Calculations on YAuSb [F-43m, cubic] with DFT-r2SCAN yield a net moment of 0.00 μB/atom. Calculations on Ge, doped with 10^20.45 cm⁻³ Ga, grown at 700 °C with 10^−4 bar of hydrogen, annealed at 600 °C with VASP (PBEsol with hybrid band edges) (remark: in holes, at the solubility limit) yield a log10 of the doping limit per cm³ of 20.49. Calculations on the (100) surface of CsPt2 [Fd-3m] with DFT-PBE yield a surface energy of 0.16 J/m2. Calculations on GaN: GaN with 1 F, 1 Mg and 2 H added, and 1 Ga and 1 N removed, in charge state +1, structure 1eb194 with our DFT code (PBEsol) yield an energy from the start of 0.21 eV. Calculations on Ca3AlN3 [P63/m, hexagonal] with DFT-r2SCAN yield a density of 2.81 g/cm³ and a cohesive energy of 4.60 eV/atom. In experiments on Ca3AlN3 (monoclinic, P21/c), the density is 2.993 g/cm³ (single crystal, calculated from X-ray cell). Calculations on 1T-NbS2 with DFT-PBE yield an energy of formation of -1.03 eV/atom. In the lab, NbS2 (phase not stated) shows a formation enthalpy of -356 kJ/mol (298.15 K). Calculations on the (100) face of Rb2PdTe2 [Immm, orthorhombic] with r2SCAN+rVV10 yield a surface energy of 0.44 J/m2. Calculations on RbSnTeCl [Pmn21] with DFT-HSE06 yield a calculated band gap of 1.27 eV. With RPBE, we obtain for the (10-10) face of CoNiGa2Ge [P3m1, trigonal] an adsorption energy of H by RPBE of -0.11 eV, an adsorption energy of S by RPBE of -0.91 eV and an adsorption energy of H less that of S by RPBE of 0.81 eV. Calculations on K2Se2S [Cmc21, orthorhombic] with DFT-HSE06 yield a calculated band gap of 1.80 eV. Calculations on ZnAl2O4 spinel [Fd-3m, cubic] with G₀W₀@r2SCAN, before the exciton yield a calculated band gap by G0W0, before the exciton of 7.21 eV. Calculations on TiTeSe4 [Cmc21, orthorhombic] with optB86b-vdW yield a volume of 25.8 Å³/atom.